First-principles data

DFT-r2SCAN predicts that V_O + S near the interface of a-SiO$_2$ on a-InGaZnO$_4$ (model 2) (1.2 Å into the amorphous InGaZnO4 from interface 1) (remark: one site in one model; the defect moves or rebonds away from this site; a nearby site is lower; a lower structure may be missing; its depth differs with its charge; not checked against measurements) has a sulfur binding energy (positive when bound, relative to the free atom) for a charge-conserving reaction at q = +2 of 3.08 eV and a binding energy of S relative to a free S atom (positive if bound), Fermi level at the VBM of amorphous InGaZnO$_4$ of 3.08 eV.

DFT-r2SCAN gives O vacancy with added S near the amorphous HfO$_2$/amorphous In$_2$O$_3$ interface (0.6 Å into the amorphous In2O3 from interface 1) (remark: one site in one model; a lower structure may be missing; includes a wider rearrangement of the stack; not checked against measurements) a sulfur binding energy (positive when bound, relative to the free atom) for a charge-conserving reaction at q = +2 of 2.43 eV.

DFT-r2SCAN gives an O vacancy with added S near the interface of amorphous Al2O3 on amorphous InGaZnO4 (2.0 Å into the amorphous Al2O3 from interface 1) (remark: one site in one model; a lower structure may be missing; not checked against measurements) a sulfur binding energy (positive when bound, relative to the free atom) for a charge-conserving reaction at q = +2 of 2.71 eV, a binding energy of S relative to a free S atom (positive if bound), Fermi level at the VBM of amorphous InGaZnO$_4$ of 2.71 eV, an E$_{bind}$ of S (isolated-atom reference, positive = stable against loss of the atom), E$_F$ at mid-gap of amorphous InGaZnO$_4$ of 2.71 eV and an E$_b$(S) at E$_F$ = E$_C$ of a-InGaZnO$_4$ (vs. free S atom, E$_b$ > 0 means bound) of 3.36 eV.